DFT results

Q: What does HSE06 ΔSCF on r2SCAN geometries give for an O atom (neighbours Ga at 1.82 Å (which has 4 O), Zn at 1.98 Å (5 O), In at 2.08 Å (5 O)) in a-InGaZnO₄ at a low density of 5.24 g/cm³ (non-defective cell, melt-quench realization 7) (remark: not checked against measurements; a learned potential made the glass)?
A: The oxygen 1s core-level binding energy minus its mean value in the film without defects is -0.42 eV.